SrLa2IrO6 (P21/c)
functional: HSE06 hybrid DFT
largest sphere-integrated Ir moment magnitude: 0.53 Bohr magnetons

CoNiGeO4 (Imma)
functional: HSE06 hybrid DFT
largest sphere-integrated Co moment magnitude: 2.62 Bohr magnetons
largest sphere-integrated Ni moment magnitude: 1.72 Bohr magnetons
largest sphere-integrated O moment magnitude: 0.10 Bohr magnetons

CoSb2O3Br2 (P-1)
functional: HSE06 hybrid DFT
largest sphere-integrated Co moment magnitude: 2.56 Bohr magnetons

W2P3O12 (R-3)
functional: HSE06 hybrid DFT
largest sphere-integrated W moment magnitude: 0.95 Bohr magnetons

Tl2Mn(H2P2O7)2·2H2O (P-1)
functional: HSE06 hybrid DFT
largest sphere-integrated Mn moment magnitude: 4.29 Bohr magnetons

YbTe3O8 (P-1)
functional: HSE06 hybrid DFT
largest sphere-integrated Yb moment magnitude: 0.84 Bohr magnetons

NbF4 (niobium(IV) fluoride) (I4/mmm)
functional: HSE06 hybrid DFT
largest sphere-integrated Nb moment magnitude: 0.44 Bohr magnetons

MnZnF5 (C2/c)
functional: HSE06 hybrid DFT
largest sphere-integrated Mn moment magnitude: 3.28 Bohr magnetons